Calculated properties

Task: estimate the r²SCAN+rVV10 result for As2Se3 [P21].
Answer: net magnetic moment 0.00 μB/atom

Task: estimate the r²SCAN+rVV10 result for RbErBeCl6 [P3] (remark: 4f moments left out).
Answer: net magnetic moment 0.00 μB/atom

Task: estimate the r²SCAN result for LaRuIrB2 (lanthanum ruthenium iridium boride) [F222, no. 22].
Answer: net magnetic moment 0.00 μB/atom

Q: What does r²SCAN give for HfNbN2 (hafnium niobium nitride) [I4_1/amd, no. 141]?
A: The net magnetic moment is 0.00 μB/atom.

Q: What does r²SCAN+rVV10 give for ordered Cs0.5Rb1.5SeHI [R3m, no. 160]?
A: The net magnetic moment is 0.00 μB/atom.

Q: What does r²SCANh give for Tl2Pb2ZrO5 (thallium lead zirconium oxide) [C2/m, no. 12]?
A: The net magnetic moment is 0.00 μB/atom.

Task: estimate the r²SCAN+U result for HoCu3CrTi3O12 [P2/c] (remark: 4f moments left out).
Answer: net magnetic moment 0.00 μB/atom

Task: estimate the HSEsol result for ZrAuGa intermetallic [F-43m, no. 216].
Answer: net magnetic moment 0.00 μB/atom

Task: estimate the r²SCAN result for LiRu2Os3B9 (lithium ruthenium osmium boride) [P-62m, no. 189].
Answer: net magnetic moment 0.00 μB/atom

Task: estimate the r²SCAN result for KNaPtO2 (potassium sodium platinum oxide) [Pmmn, no. 59].
Answer: net magnetic moment 0.00 μB/atom

Q: What does r²SCAN give for Sc2TiO5 (scandium titanium oxide) [Cmc2_1, no. 36]?
A: The net magnetic moment is 0.00 μB/atom.

Task: estimate the r²SCAN result for SrLaAlTiO6 [F-43m, no. 216].
Answer: net magnetic moment 0.00 μB/atom

Q: What does r²SCAN give for CaLaSn6 intermetallic [Fm-3m, no. 225]?
A: The net magnetic moment is 0.00 μB/atom.

Q: What does r²SCAN give for CdInPS [R3m]?
A: The net magnetic moment is 0.00 μB/atom.

Q: What does r²SCAN give for Mg2AlB4O [P-3m1, no. 164]?
A: The net magnetic moment is 0.00 μB/atom.

Q: What does r²SCAN+rVV10 give for Bi4(O2)F10 [P-1]?
A: The net magnetic moment is 0.00 μB/atom.